DFT results

## MgO5Zr2 (space group Cmcm)
HSE06 results
minimum vertical separation between the two lowest conduction bands near the CBM (HSE06, up to 5 eV): 0.00 eV

## AlGaO3 (space group Pna21)
HSE06 results
minimum vertical separation between the two lowest conduction bands near the CBM (HSE06, up to 5 eV): 2.30 eV

## ScAlO3 perovskite (space group Pnma)
HSE06 results
minimum vertical separation between the two lowest conduction bands near the CBM (HSE06, up to 5 eV): 0.00 eV

## wurtzite-derived Mg2N3Sb
HSE06 results
minimum vertical separation between the two lowest conduction bands near the CBM (HSE06, up to 5 eV): 2.49 eV